Computed values

NaIn4I5 (No. 166), +3.6% biaxial strain in the (0001) plane, other dimensions held / HSE06 / computed band gap: 2.3 eV
Ti2WMoCo8 (P3m1), at 6 GPa / AM05 / computed band gap: 0.0 eV
C8H26Al2N4 (No. 2), at 4.5 GPa / HSE06+D3(BJ) / computed band gap: 5.2 eV
Mn2CoPd9 (P4/mmm) / BEEF-vdW / computed band gap: 0.0 eV
Cd5ZnSSe5 (No. 156) / PBE0-1/3 / computed band gap: 2.8 eV
Ag4InSn2Sb (I4/mmm) / HSE06 / computed band gap: 0.0 eV
Hf2ZrSnS8 (No. 1), at 0.5 GPa / GW (G₀W₀@r²SCAN) / computed band gap: 1.5 eV
ScGe2InTe5 (No. 156), on the lattice of ScGe2BiTe5 / GW (G₀W₀@HSE06) / computed band gap: 0.4 eV
B5AlN4As2 (No. 146), on the lattice of B5AlN4P2 / r2SCAN / computed band gap: 2.2 eV
Al, +3.38% shear strain between [001] and [110] / HISS / computed band gap: 0.0 eV; vs measured: unstrained Al (Fm-3m): band gap = 0 eV (a metal, no gap)
Ni4GaSn2Sb (I4/mmm) / HISS / computed band gap: 0.0 eV
RbKMgSnTe4 (P4222) / LDA / computed band gap: 0.5 eV
Cd2LaRh (No. 63), +2% uniaxial strain along [010] / PBEsol / computed band gap: 0.0 eV
C16H4F6P2O2 (P-1) / rVV10 / computed band gap: 1.4 eV
Pt2VTeSe5 (Cm) / HSE06 / computed band gap: 0.0 eV
Fe6GaCd (No. 123) / PBEsol+DMFT / computed band gap: 0.0 eV
NaCdF3 (Pm-3m) / DD-r²SCANH / computed band gap: 7.7 eV
Ta3Os (No. 223) / HSE06 / computed band gap: 0.0 eV
Ta2N (P-31m) / HSE06 / computed band gap: 0.0 eV; vs measured: Ta2N (phase not stated): band gap = 0 eV (metallic, no gap)
Mg3Y2LuN3O3 (C2/m) / HISS / computed band gap: 2.8 eV
C4Se6 (No. 14) / LMBJ / computed band gap: 1.5 eV
shcherbinaite (V2O5), +3% shear strain between [001] and [010] / DD-RSH-CAM / computed band gap: 4.3 eV; vs measured: unstrained V2O5 (Pmmn): band gap = 2.2 eV
Pt5NiAs (No. 123) / HSE12s / computed band gap: 0.0 eV
C4H9N7 (P21/m), at 2 GPa / rev-vdW-DF2 / computed band gap: 4.8 eV